Calculated properties

According to DFT (r2SCAN), the 155Gd Mössbauer spectrum of GdPd2Ga in Pnma has a Gd isomer shift relative to the SmPd₃ source of 0.30 mm/s, a quadrupole coupling eQV_zz at the Gd site of 3.37 mm/s, an EFG Vzz (Gd) of 7.65 ×10²¹ V/m² and a Gd quadrupolar asymmetry parameter ηQ of 0.55.
At the DFT (r2SCAN) level, the 155Gd Mössbauer spectrum of GdPdPtIn in P6₃mc, #186 shows a Gd isomer shift relative to the SmPd₃ source of 0.30 mm/s, a quadrupole coupling eQV_zz at the Gd site of -3.89 mm/s, an EFG Vzz (Gd) of -8.83 ×10²¹ V/m² and a Gd quadrupolar asymmetry parameter ηQ of 0.00.
At the r²SCAN+rVV10 level, the 155Gd Mössbauer spectrum of CeGdH2Br4 in P-6m2 shows a Gd isomer shift relative to the SmPd₃ source of 0.63 mm/s, a quadrupole coupling eQV_zz at the Gd site of 4.33 mm/s, an EFG Vzz (Gd) of 9.83 ×10²¹ V/m² and a Gd quadrupolar asymmetry parameter ηQ of 0.06.
According to DFT (r2SCAN), the 155Gd Mössbauer spectrum of GdRuC2 in Cmcm has a Gd isomer shift relative to the SmPd₃ source of 0.54 mm/s, a quadrupole coupling eQV_zz at the Gd site of -6.40 mm/s, an EFG Vzz (Gd) of -14.5 ×10²¹ V/m² and a Gd quadrupolar asymmetry parameter ηQ of 0.89.
According to r²SCAN+rVV10, the 155Gd Mössbauer spectrum of TlGdS₂ in R3̄m, #166 has a Gd isomer shift relative to the SmPd₃ source of 0.51 mm/s, a quadrupole coupling eQV_zz at the Gd site of 1.84 mm/s, an EFG Vzz (Gd) of 4.18 ×10²¹ V/m² and a Gd quadrupolar asymmetry parameter ηQ of 0.03.
At the DFT (r2SCAN) level, the 155Gd Mössbauer spectrum of NaCaGdF₆ in P3, #143 shows a Gd isomer shift relative to the SmPd₃ source of 0.61 mm/s, a quadrupole coupling eQV_zz at the Gd site of -1.06 mm/s, an EFG Vzz (Gd) of -2.41 ×10²¹ V/m² and a Gd quadrupolar asymmetry parameter ηQ of 0.00.
At the DFT (r2SCAN) level, the 155Gd Mössbauer spectrum of GdCrSO₆ in P3̄1c, #163 shows a Gd isomer shift relative to the SmPd₃ source of 0.56 mm/s, a quadrupole coupling eQV_zz at the Gd site of -6.45 mm/s, an EFG Vzz (Gd) of -14.7 ×10²¹ V/m² and a Gd quadrupolar asymmetry parameter ηQ of 0.00.
At the DFT (r2SCAN) level, the 155Gd Mössbauer spectrum of GdMnSi in P4/nmm, #129 shows a Gd isomer shift relative to the SmPd₃ source of 0.43 mm/s, a quadrupole coupling eQV_zz at the Gd site of -1.27 mm/s, an EFG Vzz (Gd) of -2.88 ×10²¹ V/m² and a Gd quadrupolar asymmetry parameter ηQ of 0.41.
At the DFT (r2SCAN) level, the 155Gd Mössbauer spectrum of GdFe2Si2 in I4/mmm shows a Gd isomer shift relative to the SmPd₃ source of 0.50 mm/s, a quadrupole coupling eQV_zz at the Gd site of -1.24 mm/s, an EFG Vzz (Gd) of -2.81 ×10²¹ V/m² and a Gd quadrupolar asymmetry parameter ηQ of 0.00.
At the r²SCAN+rVV10 level, the 155Gd Mössbauer spectrum of KGdTe₄ in P4/nbm, #125 shows a Gd isomer shift relative to the SmPd₃ source of 0.61 mm/s, a quadrupole coupling eQV_zz at the Gd site of 1.45 mm/s, an EFG Vzz (Gd) of 3.29 ×10²¹ V/m² and a Gd quadrupolar asymmetry parameter ηQ of 0.00.
At the r²SCAN+rVV10 level, the 155Gd Mössbauer spectrum of KNa₂GdBr₆ in R3, #146 shows a Gd isomer shift relative to the SmPd₃ source of 0.52 mm/s, a quadrupole coupling eQV_zz at the Gd site of -0.24 mm/s, an EFG Vzz (Gd) of -0.55 ×10²¹ V/m² and a Gd quadrupolar asymmetry parameter ηQ of 0.00.
According to r²SCAN+rVV10, the 155Gd Mössbauer spectrum of Gd4Sb3 in I-43d has a Gd isomer shift relative to the SmPd₃ source of 0.53 mm/s, a quadrupole coupling eQV_zz at the Gd site of -0.07 mm/s, an EFG Vzz (Gd) of -0.166 ×10²¹ V/m² and a Gd quadrupolar asymmetry parameter ηQ of 0.00.
At the DFT (r2SCAN) level, the 155Gd Mössbauer spectrum of GdPt2AlSi in P4/nmm shows a Gd isomer shift relative to the SmPd₃ source of 0.54 mm/s, a quadrupole coupling eQV_zz at the Gd site of 3.93 mm/s, an EFG Vzz (Gd) of 8.94 ×10²¹ V/m² and a Gd quadrupolar asymmetry parameter ηQ of 0.02.
At the DFT (r2SCAN) level, the 155Gd Mössbauer spectrum of RaSrGdBiO6 in C2/c shows a Gd isomer shift relative to the SmPd₃ source of 0.47 mm/s, a quadrupole coupling eQV_zz at the Gd site of -2.23 mm/s and an EFG Vzz (Gd) of -5.06 ×10²¹ V/m².
According to r²SCAN+rVV10, the 155Gd Mössbauer spectrum of Gd2GeCl2 in P-3m1 has a Gd isomer shift relative to the SmPd₃ source of 0.55 mm/s, a quadrupole coupling eQV_zz at the Gd site of 1.99 mm/s, an EFG Vzz (Gd) of 4.52 ×10²¹ V/m² and a Gd quadrupolar asymmetry parameter ηQ of 0.05.
At the r²SCAN+rVV10 level, the 155Gd Mössbauer spectrum of CsGd₂CuSeS₃ in Cmcm, #63 shows a Gd isomer shift relative to the SmPd₃ source of 0.54 mm/s, a quadrupole coupling eQV_zz at the Gd site of 1.59 mm/s, an EFG Vzz (Gd) of 3.61 ×10²¹ V/m² and a Gd quadrupolar asymmetry parameter ηQ of 0.62.
According to DFT (r2SCAN), the 155Gd Mössbauer spectrum of Ra2GdCu2CoO7 in Pmmm has a Gd isomer shift relative to the SmPd₃ source of 0.55 mm/s, a quadrupole coupling eQV_zz at the Gd site of -1.93 mm/s, an EFG Vzz (Gd) of -4.38 ×10²¹ V/m² and a Gd quadrupolar asymmetry parameter ηQ of 0.32.
At the r²SCAN+rVV10 level, the 155Gd Mössbauer spectrum of GdTe3 in Cmcm shows a Gd isomer shift relative to the SmPd₃ source of 0.65 mm/s, a quadrupole coupling eQV_zz at the Gd site of 0.16 mm/s, an EFG Vzz (Gd) of 0.36 ×10²¹ V/m² and a Gd quadrupolar asymmetry parameter ηQ of 0.43.
At the DFT (r2SCAN) level, the 155Gd Mössbauer spectrum of SrGdFe₄C₄ in P4/mmm, #123 shows a Gd isomer shift relative to the SmPd₃ source of 0.55 mm/s, a quadrupole coupling eQV_zz at the Gd site of -6.99 mm/s, an EFG Vzz (Gd) of -15.9 ×10²¹ V/m² and a Gd quadrupolar asymmetry parameter ηQ of 0.02.
According to DFT (r2SCAN), the 155Gd Mössbauer spectrum of GdCoSi in P4/nmm, #129 has a Gd isomer shift relative to the SmPd₃ source of 0.37 mm/s, a quadrupole coupling eQV_zz at the Gd site of 0.85 mm/s, an EFG Vzz (Gd) of 1.93 ×10²¹ V/m² and a Gd quadrupolar asymmetry parameter ηQ of 0.00.
According to r²SCAN+rVV10, the 155Gd Mössbauer spectrum of Gd(OH)₂Br in P2₁/m, #11 has a Gd isomer shift relative to the SmPd₃ source of 0.57 mm/s, a quadrupole coupling eQV_zz at the Gd site of 6.97 mm/s, an EFG Vzz (Gd) of 15.8 ×10²¹ V/m² and a Gd quadrupolar asymmetry parameter ηQ of 0.11.
According to DFT (r2SCAN), the 155Gd Mössbauer spectrum of GdCu₄In in F4̄3m, #216 has a Gd isomer shift relative to the SmPd₃ source of 0.30 mm/s and a quadrupole coupling eQV_zz at the Gd site of -0.01 mm/s.
At the DFT (r2SCAN) level, the 155Gd Mössbauer spectrum of hexagonal gadolinium hydroxide shows a Gd isomer shift relative to the SmPd₃ source of 0.58 mm/s, a quadrupole coupling eQV_zz at the Gd site of -3.41 mm/s, an EFG Vzz (Gd) of -7.74 ×10²¹ V/m² and a Gd quadrupolar asymmetry parameter ηQ of 0.00.
At the DFT (r2SCAN) level, the 155Gd Mössbauer spectrum of GdCo₃B₂ in P6/mmm, #191 shows a Gd isomer shift relative to the SmPd₃ source of 0.23 mm/s, a quadrupole coupling eQV_zz at the Gd site of 17.12 mm/s, an EFG Vzz (Gd) of 38.9 ×10²¹ V/m² and a Gd quadrupolar asymmetry parameter ηQ of 0.00.